{"formula": "monoclinic Al2Se3", "sg": "Cc", "case": "-1% biaxial strain in the (001) plane", "xc": "PBEsol+D3(BJ)", "E_strain [meV atom⁻¹]": 1.440, "mean biaxial stress (tension positive) [GPa]": -0.979}
{"formula": "tetragonal ordered PbSe0.25Te0.75", "sg": "P4/mmm", "case": "-3% biaxial strain in the (110) plane", "xc": "GFN1-xTB (tight binding)", "E_strain [meV atom⁻¹]": 52.53, "mean biaxial stress (tension positive) [GPa]": -10.39}
{"formula": "Cu2ZnCdV2O8", "sg": "C2/m", "case": "+1.5% biaxial strain in the (001) plane", "xc": "r2SCAN", "E_strain [meV atom⁻¹]": 2.982, "mean biaxial stress (tension positive) [GPa]": 2.693}
{"formula": "monoclinic Se3Zr", "sg": "P21/m", "case": "+3% biaxial strain in the (001) plane", "xc": "GFN1-xTB (tight binding)", "E_strain [meV atom⁻¹]": 13.34, "mean biaxial stress (tension positive) [GPa]": 3.084}
{"formula": "MgZnTe2", "sg": "P-4m2", "case": "+1% biaxial strain in the (100) plane", "xc": "r2SCAN", "E_strain [meV atom⁻¹]": 1.535, "mean biaxial stress (tension positive) [GPa]": 0.813}
{"formula": "monoclinic S2SeTe2Zn5", "sg": "Cm", "case": "+2% biaxial strain in the (001) plane, other dimensions held", "xc": "PBEsol", "E_strain [meV atom⁻¹]": 7.846, "mean biaxial stress (tension positive) [GPa]": 2.611}
{"formula": "rhombohedral Mg2Pb2S5Sn", "sg": "R3m", "case": "+2.4% uniaxial strain along [0001], other dimensions held", "xc": "r2SCAN", "E_strain [meV atom⁻¹]": 4.507, "tension-positive uniaxial stress [GPa]": 2.627}
{"formula": "NaZnSeH", "sg": "R-3m", "case": "+0.75% biaxial strain in the (11-20) plane", "xc": "rev-vdW-DF2", "E_strain [meV atom⁻¹]": 0.277, "mean biaxial stress (tension positive) [GPa]": 0.430}
{"formula": "monoclinic Ni5V", "sg": "C2/m", "case": "+1.5% uniaxial strain along [001]", "xc": "PET-OMat-S (machine-learned potential)", "E_strain [meV atom⁻¹]": 1.720, "tension-positive uniaxial stress [GPa]": 3.284}
{"formula": "rhombohedral CGe", "sg": "R-3m", "case": "-1.5% biaxial strain in the (0001) plane, other dimensions held", "xc": "PBEsol", "E_strain [meV atom⁻¹]": 8.292, "mean biaxial stress (tension positive) [GPa]": -7.348}
{"formula": "NbTe2Br2", "sg": "P-1", "case": "+1.5% biaxial strain in the (001) plane", "xc": "PET-OMat-S+D3(BJ) (machine-learned potential)", "E_strain [meV atom⁻¹]": 3.491, "mean biaxial stress (tension positive) [GPa]": 1.282}
{"formula": "cubic KO3Ta", "case": "+1.5% uniaxial strain along [110], other dimensions held", "xc": "LDA", "E_strain [meV atom⁻¹]": 3.481, "tension-positive uniaxial stress [GPa]": 5.932}
{"formula": "trigonal AsNOTh2", "sg": "P3m1", "case": "+1.5% biaxial strain in the (0001) plane, other dimensions held", "xc": "PBEsol", "E_strain [meV atom⁻¹]": 8.351, "mean biaxial stress (tension positive) [GPa]": 4.427}
{"formula": "rock-salt NZr", "case": "+2.4% uniaxial strain along [001]", "xc": "PET-OMat-S (machine-learned potential)", "E_strain [meV atom⁻¹]": 8.474, "tension-positive uniaxial stress [GPa]": 8.998}
{"formula": "trigonal Li2N2Ti", "sg": "P-3m1", "case": "+2.4% uniaxial strain along [1-100], other dimensions held", "xc": "LDA+U", "E_strain [meV atom⁻¹]": 5.878, "tension-positive uniaxial stress [GPa]": 9.091}
{"formula": "BeTe", "sg": "F-43m", "case": "+1% uniaxial strain along [001], other dimensions held", "xc": "SCAN", "E_strain [meV atom⁻¹]": 0.614, "tension-positive uniaxial stress [GPa]": 1.014}